compound, system, functional, remark, interlayer shear mode (SM) frequency for rigid layers [cm-1], LB mode frequency (rigid-layer approximation) [cm-1]
"bilayer GaSe-structure Ga2SeTe in AbbA BaaB stacking with Se faces meeting at the interface (Te-Ga-Ga-Se below, Se-Ga-Ga-Te above)", "stacking sequence read from the bottom up, capital letters denote anions", optB86b-vdW, not checked against measurements, 12.0, 24.0